When tetragonal Bi2Ca2Ba2S (space group I4/mmm, No. 139) is calculated with r2SCAN+rVV10, the valence-band separation Ev1 − Ev2 is 0.00 eV.
When tetragonal Sn3Pt4NiBa2 (space group P-4m2, No. 115) is calculated with r²SCAN, the Sn 5s orbital occupancy per atom is 1.6, the occupied Sn 5s band center relative to the Fermi level is -7.64 eV, the Sn 5p orbital occupancy per atom is 2.9 and the occupied Sn 5p band center relative to the Fermi level is -3.22 eV.
We ran r²SCAN on tetragonal Ga3ZnPt4La2 (space group P-4m2, No. 115) and found that its average atomic basin volume of lanthanum from Bader analysis is 21.1 Å^3, its average atomic basin volume of platinum from Bader analysis is 24.0 Å^3, its average atomic basin volume of zinc from Bader analysis is 13.6 Å^3 and its average atomic basin volume of gallium from Bader analysis is 14.1 Å^3.
When CsPrTiSe4 (space group P21/m) is calculated with r2SCAN+rVV10 (remark: 4f levels left out), the energy above the ground-state hull is 9 meV atom⁻¹ and the D_calc is 4.71 g/cm^3.